Calculated properties

MACE-MPA-0 (machine-learned potential) predicts that Pb2Fe (P42/mnm, No. 136) (remark: not the ground state; without LO-TO splitting) has a top zone-centre optical mode of 207 cm⁻¹.
r2SCAN predicts that Sb4O7 (P-1, No. 2) (remark: without LO-TO splitting) has a top zone-centre optical mode of 776 cm⁻¹.
MACE-MPA-0 (machine-learned potential) predicts that Bi2CaO6 (P-31m, No. 162) (remark: without LO-TO splitting) has a top zone-centre optical mode of 567 cm⁻¹.
PBEsol predicts that TiS (I41md, No. 109) (remark: without LO-TO splitting) has a top zone-centre optical mode of 389 cm⁻¹.
PBEsol predicts that Cs2SeI4 (I4/mmm, No. 139) (remark: without LO-TO splitting) has a top zone-centre optical mode of 152 cm⁻¹.
r2SCAN predicts that Pb2Sb2O4BrCl (Amm2, No. 38) (remark: without LO-TO splitting) has a top zone-centre optical mode of 570 cm⁻¹.
HSEsol predicts that TaCu5Al4 (P4/mmm) (remark: without LO-TO splitting) has a top zone-centre optical mode of 309 cm⁻¹.
r2SCAN predicts that Ga4PAs2Sb (I-42m, No. 121) (remark: without LO-TO splitting) has a top zone-centre optical mode of 350 cm⁻¹.
PBEsol gives NaInGeO4 (I-4) (remark: without LO-TO splitting) a top zone-centre optical mode of 772 cm⁻¹.
HSE06 predicts that AlHg3La (I4mm, No. 107) (remark: without LO-TO splitting) has a top zone-centre optical mode of 299 cm⁻¹.
r2SCAN gives CaSr4S5 (I4/mmm, No. 139) (remark: without LO-TO splitting) a top zone-centre optical mode of 294 cm⁻¹.
r2SCAN predicts that Al2CuAgO4 (P-6m2, No. 187) (-3.6% (0001) biaxial strain, out-of-plane dimension fixed) (remark: without LO-TO splitting) has a top zone-centre optical mode of 894 cm⁻¹.